crystal, method, remark, migration barrier of the pair of substitutional Si and a vacancy on Al sites (along [001]) [eV], migration barrier of the pair of substitutional Si and a vacancy on Al sites (along [1-50]) [eV]
Si diffusion along the Σ13 (510)[001] symmetric tilt grain boundary in fcc Al, RPBE, the same calculation in r2SCAN missed its lab check, 0.38, 1.03